Crystal  Space group  observed  Functional  Formation energy [eV per atom]
Ag₄Yb₃  No. 71  -  r2SCAN  -0.30
NaCdSb  Pnma  -  HSEsol  -0.40
rocksalt lithium bromide  -  formation enthalpy = -83.9 kcal/mol (NaCl type, 298 K)  r²SCAN+U  -1.74
baryte (barium sulfate)  -  formation enthalpy = -1465 kJ/mol (barite, 298 K)  r2SCAN  -2.45